Computed values

At the rev-vdW-DF2 level, MoO2Br2 adsorbed on the Si-terminated Mo3Si(110) surface pre-covered by 14.8 H nm⁻² (supercell area of 1.35 nm²) (remark: the layer rearranges into a higher form than its reference, and a lower one may exist) shows an intra-adsorbate Mo–O bond length of 2.05 Å.